Computed values

Y8PTe4S3 (R-3m, no. 166) by r²SCAN+rVV10 => electric field gradient V_zz at S 0.57 ×10²¹ V/m², EFG asymmetry (S) 0.72, S quadrupolar coupling constant C_Q (absolute value) 0.954 MHz, highest-frequency S NQR line 0.517 MHz
Sr3Cu4Ge4 (Immm, no. 71) by r2SCAN meta-GGA => absorption cross section per unit volume of a small sphere in water from 400 to 700 nm 23 μm²/μm³, absorption cross section per unit volume of a small sphere in water from 700 to 1350 nm 9.3 μm²/μm³